We ran SG4 on AgAu4AlSn2 (Pmm2) and found that its N(E) within ~0.2 eV of E$_F$ is 0.316 states/eV per atom.
We ran r²SCAN on La2AlSi (Amm2) (-4.5% biaxial strain in the (010) plane, other dimensions held) and found that its N(E) within ~0.2 eV of E$_F$ is 0.610 states/eV per atom, its ΔE vs. the undeformed cell is 50.15 meV/atom and its mean in-plane normal stress in the tension-positive convention is -7.091 GPa.
When TaRhCo2 (P4/mmm) is calculated with r²SCAN, the N(E) within ~0.2 eV of E$_F$ is 0.664 states/eV per atom and the mean Fermi velocity ⟨v$_F$⟩ is 3.484 10⁵ m/s.
When NbTaS$_2$Se$_2$ (No. 12) is calculated with LDA, the N(E) within ~0.2 eV of E$_F$ is 0.569 states/eV per atom.
We ran mBEEF on Y$_2$C electride (No. 166) (+1.12% shear deformation between [11-20] and [0001]) and found that its N(E) within ~0.2 eV of E$_F$ is 0.697 states/eV per atom and its mean Fermi velocity ⟨v$_F$⟩ is 2.129 10⁵ m/s.
When gamma-MoC (No. 187) (under biaxial strain of +1.5% in the (0001) plane) is calculated with HISS, the N(E) within ~0.2 eV of E$_F$ is 0.151 states/eV per atom and the mean Fermi velocity ⟨v$_F$⟩ is 5.989 10⁵ m/s.
We ran GGA-PBEsol on La2Pd2AlInGa4 (Pmm2, #25) and found that its N(E) within ~0.2 eV of E$_F$ is 0.466 states/eV per atom, its polycrystalline shear modulus in the Voigt-Reuss-Hill approximation is 39.13 GPa, its Hill-averaged Young's modulus is 102.4 GPa, its Poisson's ratio (Hill) is 0.309, its speed of sound (longitudinal, polycrystalline) is 4.360 km/s and its polycrystalline shear wave velocity is 2.291 km/s.
When HfZrMoTe$_6$ (No. 156) is calculated with r2SCAN+rVV10, the N(E) within ~0.2 eV of E$_F$ is 0.367 states/eV per atom.
When RhPd$_8$ (No. 139) (under biaxial strain of +1.5% in the (001) plane) is calculated with r²SCAN, the N(E) within ~0.2 eV of E$_F$ is 2.096 states/eV per atom, the ΔE vs. the undeformed cell is 2.652 meV/atom and the mean in-plane normal stress in the tension-positive convention is 1.936 GPa.
We ran HSE on Nb$_3$Pt$_2$ (No. 194) (in the unit cell of Mo$_3$Pt$_2$) and found that its N(E) within ~0.2 eV of E$_F$ is 0.583 states/eV per atom.
We ran r²SCAN on Ba$_2$FePtO$_6$ (No. 225) (under biaxial strain of -0.8% in the (110) plane) and found that its N(E) within ~0.2 eV of E$_F$ is 0.339 states/eV per atom, its spin polarization near the Fermi level is -88.85 %, its maximum local spin moment is 3.955 μ_B, its ΔE vs. the undeformed cell is 1.798 meV/atom and its mean in-plane normal stress in the tension-positive convention is -2.514 GPa.
When Mo$_2$B (No. 162) (in the unit cell of Mo$_2$C) is calculated with LAK, the N(E) within ~0.2 eV of E$_F$ is 0.446 states/eV per atom.
We ran PBEsol+SOC on ScTi$_2$Cr$_3$ (No. 123) (remark: not the ground state) and found that its N(E) within ~0.2 eV of E$_F$ is 1.442 states/eV per atom, its maximum local spin moment is 1.909 μ_B and its largest orbital moment magnitude on any atom is 0.017 μ_B.
We ran r²SCAN on HfCr3C2N2 (C2/m) and found that its N(E) within ~0.2 eV of E$_F$ is 0.393 states/eV per atom.
We ran HISS on TaRh (No. 221) (in the unit cell of ScRh) and found that its N(E) within ~0.2 eV of E$_F$ is 1.003 states/eV per atom and its mean Fermi velocity ⟨v$_F$⟩ is 5.640 10⁵ m/s.
We ran LAK on YPd2Zn (Pmma) and found that its N(E) within ~0.2 eV of E$_F$ is 0.437 states/eV per atom.
When Hf$_6$IrGa$_2$ (No. 189) (at 8 gigapascals) is calculated with HSE, the N(E) within ~0.2 eV of E$_F$ is 0.685 states/eV per atom.
When Fe$_3$Cu$_4$ (No. 146) (under biaxial strain of +1.5% in the (10-10) plane) is calculated with GGA-PBEsol, the N(E) within ~0.2 eV of E$_F$ is 0.798 states/eV per atom, the spin polarization near the Fermi level is -51.70 %, the maximum local spin moment is 2.373 μ_B and the mean in-plane normal stress in the tension-positive convention is 4.304 GPa.
We ran HSE on Pd$_4$AuCuSn$_2$ (No. 47) (under biaxial strain of -3% in the (001) plane) and found that its N(E) within ~0.2 eV of E$_F$ is 0.411 states/eV per atom, its ΔE vs. the undeformed cell is 18.46 meV/atom and its mean in-plane normal stress in the tension-positive convention is -6.538 GPa.
We ran SCAN+rVV10 on 1T-TaTe$_2$ (No. 164) and found that its N(E) within ~0.2 eV of E$_F$ is 0.570 states/eV per atom and its mean Fermi velocity ⟨v$_F$⟩ is 5.332 10⁵ m/s.
When Ru$_2$AgCu$_5$ (No. 156) (in the unit cell of Ru$_2$NiCu$_5$) is calculated with LDA (remark: doubtful: the average over energy may be far from the value at the Fermi level itself, and can even change the other way), the N(E) within ~0.2 eV of E$_F$ is 0.771 states/eV per atom.
We ran GAM on MnAgTl$_2$Te$_4$ (No. 121) and found that its N(E) within ~0.2 eV of E$_F$ is 0.458 states/eV per atom, its spin polarization near the Fermi level is -43.66 % and its maximum local spin moment is 4.342 μ_B.
When Zr$_3$Al$_4$ (No. 71) is calculated with SOGGA11, the N(E) within ~0.2 eV of E$_F$ is 0.429 states/eV per atom.
We ran LDA on Sr$_2$Pt$_4$Si$_3$ (No. 119) (under biaxial strain of -3% in the (100) plane) and found that its N(E) within ~0.2 eV of E$_F$ is 0.547 states/eV per atom, its ΔE vs. the undeformed cell is 19.75 meV/atom and its mean in-plane normal stress in the tension-positive convention is -5.751 GPa.